DFT results

When CoNi2Sn in No. 123 is calculated with PBEsol+SOC, the density of states within about 0.2 eV of the Fermi energy is 1.021 states/eV per atom, the largest on-site spin moment is 0.770 μ_B and the maximum absolute local orbital moment is 0.062 μ_B. When orthorhombic iridium monosilicide ((001) biaxial strain, ε∥ = +1.5%, ε⊥ = 0) is calculated with WC, the density of states within about 0.2 eV of the Fermi energy is 0.485 states/eV per atom.